r2SCAN meta-GGA gives Al1 Cr4 Se8 [F-43m] a volume of 21.7 Å³ per atom.

r2SCAN meta-GGA predicts that LaAgRuO4 [P21/c] has a largest atomic moment of 0.88 μB, a magnetisation of 0.00 T and a lead of parallel spins over the best other order of -15 meV per magnetic atom.

r2SCAN meta-GGA predicts that Al1 Sn1 Te1 [R-3m] has a volume of 33.5 Å³ per atom.

r2SCAN meta-GGA gives In3 N5 Y2 [Cmc2_1] a density of 6.40 g/cm³, an energy above competing phases of 85 meV/atom and a cohesive energy of 4.70 eV/atom.

r²SCAN+rVV10 gives Zn3Sb2 [C2/c] (no spin) a density of 6.14 g/cm³, a cohesive energy of 2.14 eV/atom and a states at Fermi level of 0.039 per eV per atom. Experimentally, Zn3Sb2 (phase not stated) has a density of 6.3 g/cm³.

r²SCAN+rVV10 gives O6 Sn2 Ta1 [C2/c] a net moment of 0.00 μB per atom.

r2SCAN meta-GGA predicts that the (0001) surface of Zr9CoPd9Pb8Bi [P31m] has a surface energy of 1.31 J/m².

r2SCAN meta-GGA predicts that Fe1 Ge1 Si1 [P4/nmm] has a shear modulus of 110 GPa and a Young's modulus of 260 GPa.

r2SCAN meta-GGA predicts that N1 Sc1 Zr1 [R3m] has a density of 5.28 g/cm³, an energy above competing phases of 75 meV/atom, a cohesive energy of 6.22 eV/atom and a states at Fermi level of 0.44 per eV per atom.

r²SCAN+rVV10 gives Be4P2Te [P3m1] a density of 3.42 g/cm³, an energy above competing phases of 91 meV/atom and a cohesive energy of 3.87 eV/atom.

DFT (PBEsol) gives Be3 Fe4 Si1 [I4/mcm] a density of 6.14 g/cm³, an energy above competing phases of 104 meV/atom and a states at Fermi level of 0.58 per eV per atom.

r2SCAN meta-GGA gives C4 Fe1 Sc3 [Immm] a shear modulus of 128 GPa and a Young's modulus of 308 GPa.

r2SCAN meta-GGA gives Si5 Sn1 [P2/m] a density of 3.26 g/cm³, a cohesive energy of 4.39 eV/atom and a states at Fermi level of 0.064 per eV per atom.

r2SCAN meta-GGA predicts that Fe3 Ga2 Mn4 [P-1] has a bulk modulus of 104 GPa.

r2SCAN meta-GGA gives O5 Sc1 Y1 Zr1 [P1] a calculated band gap of 4.50 eV.

r2SCAN meta-GGA predicts that SrMn2ScAsO3 [I4mm] has a volume of 15.1 Å³ per atom.